{"formula": "amorphous InGaZnO4 of low density (4.75 g/cm³)", "case": "Ga atom (bonded to 4 O at 1.83 to 1.88 Å), defect-free, quenched sample 1", "xc": "r2SCAN with semicore states", "remark": "such values missed their lab check; a learned potential made the glass", "C_Q(⁷¹Ga) [MHz]": -15.2}
{"formula": "Ru self-diffusion along the (112̄2)[11̄00] STGB in hcp Ru", "xc": "DFT-r2SCAN", "remark": "this method missed its lab check", "vacancy migration barrier along [11̄00] (Ru vacancy) [eV]": 1.83, "vacancy migration barrier along [112̄3̄] (Ru vacancy) [eV]": 1.08, "self-interstitial migration barrier along [11̄00] (Ru) [eV]": 1.88, "self-interstitial migration barrier along [112̄3̄] (Ru) [eV]": 0.36}